Crystal, Symmetry, Case, Functional, Result
tetragonal zirconium dihydride, -, -, PBEsol, electronic DOS in a window of about ±0.4 eV centered on the Fermi energy 0.226 states/eV per atom
Mn2Co2N, No. 65, -, PBEsol, electronic DOS in a window of about ±0.4 eV centered on the Fermi energy 0.826 states/eV per atom; spin polarisation near the Fermi level 17.37 %; largest local spin magnetic moment μ_spin 2.073 μB
rocksalt indium phosphide, -, "neutral indium vacancy, periodic cell with 32 atoms", vdW-DF, electronic DOS in a window of about ±0.4 eV centered on the Fermi energy 0.545 states/eV per atom
ReMoSbS2, Pm, -, PBEsol, electronic DOS in a window of about ±0.4 eV centered on the Fermi energy 0.345 states/eV per atom; Mo2SbS2–Re2SbS2 mixing energy (P21/m endmembers as reference) -22.01 meV per atom